Simulation summary

We ran PET-MAD-S 1.6 (machine-learned potential) on monoclinic Nb₆Al₂MgC₃ (Cc) and found that its transverse speed of sound in a polycrystal is 3.956 km/s and its elastic Debye temperature is 530.9 K.

When LaFBr2 (R3m) is calculated with HSE06+D3, the theoretical band gap is 5.07 eV.

When hexagonal Mo₂Ti (P6₃/mmc) is calculated with DFT-HSE06, the theoretical band gap is 0.00 eV.

When BaSrZrMnO6 (F-43m) (spins up-up-down) is calculated with DFT-r2SCAN, the net moment is 0.10 μB per atom.

When CsNa2SbSe4 (I-42m) (-0.8% uniaxial strain along [100]) is calculated with DFT-r2SCAN, the theoretical band gap is 1.97 eV.

When trigonal W₂CrTa₃C₃ (P3m1) (on the lattice of Ta3NbW2C3) is calculated with DFT-r2SCAN, the elastic constant C33 is 386.6 GPa, the elastic constant C44 is 103.6 GPa, the Poisson's ratio (Hill average) is 0.255, the longitudinal speed of sound in a polycrystal is 5.304 km/s, the transverse speed of sound in a polycrystal is 3.040 km/s and the elastic Debye temperature is 423.7 K.

When rhombohedral AgF₂H (R-3m) is calculated with DFT-PBEsol, the lattice constant a is 3.692 Å, the lattice constant c is 14.04 Å, the density is 4.412 g/cm³, the mean distance to the nearest neighbour is 1.470 Å, the shortest distance from Ag to its first shell of neighbours is 2.444 Å and the longest distance from Ag to its first shell of neighbours is 2.444 Å.

When tetragonal Ir₆AgNi (P4/mmm) is calculated with DFT-PBEsol (remark: without LO-TO splitting), the top optical phonon is 219 cm⁻¹.

We ran DFT-PBEsol on monoclinic Hf₂Te (C2/m) and found that its volume is 23.1 Å³ per atom.

When Sc5RhAu4 (P4/mmm) is calculated with PBEsol+DMFT, the largest lasting moment of a d shell in the paramagnet is 0.051 μB, the largest instantaneous moment of a d shell is 1.180 μB and the mass enhancement of the quasiparticles is 1.016.

When Sc3Ir2Mg3 (P-62m) is calculated with DFT-HSE06, the lowest optical phonon at the zone centre (negative if imaginary) is 75.99 cm⁻¹.

When BaMoBiO6 (P312) is calculated with DFT-PBEsol, the density of states within about 0.2 eV of the Fermi level is 0.331 states/eV per atom.